Simulation summary

According to WC, Sc4CPb2 in I4/mmm has an atomic volume of 21.2 Å3/atom.
At the rVV10 level, C$_{7}$H$_{6}$Bi$_{2}$ in P2$_{1}$ shows a heat of formation of 0.16 eV/atom.
At the HISS level, Ba$_{4}$Pt in Pm$\bar{3}$m (+1.5% biaxial strain parallel to (001), zero out-of-plane strain) shows a D(E) averaged from about 0.2 eV below to about 0.2 eV above E$_{F}$ of 0.739 states/eV per atom, an E(ε) − E(0) of 2.715 meV per atom and a mean biaxial stress (tension positive) of 0.568 GPa.
According to HSE06, InAl$_{4}$As$_{4}$Sb in I$\bar{4}$m2 ((001) plane strained biaxially by +0.8%) has a calculated E$_{gap}$ of 1.62 eV.
At the PBEsol level, Ba3NiN2O in P4/mmm shows a total magnetic moment per atom of 0.25 μ_B/atom.
According to SevenNet-l3i5 (machine-learned potential), Ta$_{5}$Al$_{2}$C$_{3}$ in R$\bar{3}$m has a K$_{0}$ of 194 GPa.
At the r²SCAN level, Ti$_{2}$FeIr$_{2}$PdTl$_{2}$ in P$\bar{4}$m2 (remark: without LO-TO splitting) shows a top zone-centre optical mode of 248 cm-1.
At the rVV10 level, CaB2S4 in I4/m (remark: doubtful: it includes the strain energy of another functional's geometry) shows a heat of formation of -0.99 eV/atom.
At the r²SCAN level, Nb$_{2}$Ru in I4/mmm shows a heat of formation of -0.23 eV/atom.
According to HISS, LuNiZn$_{4}$ in F$\bar{4}$3m (at the lattice parameters of LuRuZn$_{4}$) has a calculated E$_{gap}$ of 0.00 eV.
At the Stillinger-Weber (force field) level, Cd$_{5}$ZnS$_{3}$Te$_{3}$ in Cm shows a K$_{0}$ of 53 GPa.
According to r²SCAN, Na4AlGa3O8 in P1 has a conduction-band effective mass of 0.39 m_0.
At the SevenNet-l3i5 (machine-learned potential) level, Cd3Al2S5Se in R3 shows a heat of formation of -0.81 eV/atom.
At the PBEsol level, strontium pyrotantalate (Sr$_{2}$Ta$_{2}$O$_{7}$) in Cmc2$_{1}$ (uniaxial [010] strain of -0.75%) (remark: doubtful) shows a m$_{h}$* (harmonic average over directions) of 1.874 m_0.
According to BLYP, hafnium(IV) sulfide (HfS$_{2}$) in Pca2$_{1}$ has a calculated direct band gap of 1.428 eV.
As measured, unstrained MnPt3 (Cu3Au type, Pm-3m) has a saturation moment per atom of 1.03 μB (77 K). At the PBEsol level, MnPt$_{3}$ in P4/mmm ((001) plane strained biaxially by +0.8%) shows a total magnetic moment per atom of 0.00 μ_B/atom.